Computed values

Q: What does DFT-PBE give for yttrium niobate (space group No. 4)?
A: The me* is 2.05 mₑ.